Simulation summary

Compound & System & Functional & Remark & Estimated outward kinetic energy of the ejected H atom after a recoil of 4.337 eV [eV] & Estimated outward kinetic energy of the ejected H atom after a recoil of 5.656 eV [eV] \\
\hline
initially bare Si(100), with buckled dimers (p(2×2)), then modified (added H: 13.5 per nm²) & recoil ejection of H from the surface, kick along the outward normal to the H atom, which has 1 H-Si bond to the surface and is outermost, 1.18 nm² cell at 0 K & r²SCAN molecular dynamics & not checked against measurements & 0.16 & 1.59 \\